DFT results

- amorphous SiO2 surface carrying 4.1 × 10¹⁴ OH/cm², band of the bend of OH bonded to Si (the lower in wavenumber of 2 such; 3 modes per cell) at the reacting site before the step O-H* + O-Ru(C5H5)* → (O)2Ru* + CpH (earlier: RuCp2 binds at O-H and loses Cp as CpH), A_cell = 1.5 nm²: PBEsol (remark: such values missed their lab check in r2SCAN+rVV10; one small patch, and a learned potential made the glass) harmonic wavenumber (intensity-weighted mean) 837 cm-1